At the a mean-field microkinetic model on optB88-vdW//rev-vdW-DF2 (worse than guessing on published processes) level, three-step thermal ALD of Mo on Mo(110) with the pulse sequence MoCp(C3H5)(CO)2–O2–NH3 (doses: 10 Pa for 2 s then 100 Pa for 10 s then 100 Pa for 10 s, with 5 s purges) (remark: this model missed its lab check; the precursor already loosens a ligand as it lands; the model has no sink for the precursor's carbon, so any that stays limits growth; saturation is unsure, as dense layers rebuild the surface; self-limited growth, with solid MoO2 favoured) shows a net Mo growth per cycle (300 °C) of 1.3 atoms/nm².